Computed values

## rock-salt YSb (space group Fm-3m), neutral Y vacancy, 32-atom cell, Y-rich
PBEsol results
formation energy: 4.77 eV

## Ga2AlSb3 (space group P3m1, #156), neutral vacant Sb site (VSb) (site 2 of 6), 36-atom cell, chemical potentials of the pure elements
PBEsol results
formation energy: 2.73 eV

## Ga3Al3As5Sb (space group P3m1, #156), neutral As on the Sb site (AsSb), 48-atom cell, chemical potentials of the pure elements
r2SCAN results
formation energy: -0.69 eV

## Si2CGe (space group P3m1), neutral C-on-Ge antisite (site 1 of 2), 32-atom cell, from the pure elements
LDA results
remark: doubtful: it includes the strain energy of another functional's geometry
formation energy: -0.78 eV

## In (space group R-3m), neutral In vacancy, 27-atom cell, from the pure elements
PBE results
remark: doubtful
formation energy: 0.46 eV
lab value: In (I4/mmm): vacancy formation energy = 0.59 eV (monovacancy, trapping model analysis, positron annihilation)

## CdMnTe2 (space group Cm, #8), neutral Te self-interstitial (Te_i), 32-atom cell, chemical potentials of the pure elements
r2SCAN results
remark: doubtful: it includes the strain energy of another functional's geometry
formation energy: 2.29 eV

## ordered InAs0.4Sb0.6 (space group Cm, #8), neutral vacant In site (VIn) (site 5 of 5), 30-atom cell, chemical potentials of the pure elements
r2SCAN results
remark: doubtful
formation energy: 2.92 eV

## In4GaAs2Sb3 (space group Cm), neutral Ga-on-Sb antisite (site 3 of 3), 30-atom cell, from the pure elements
PBEsol results
remark: doubtful
formation energy: 1.12 eV